* Y2Al3In3N8 (space group R-3m): PBE calculated bandgap 1.47 eV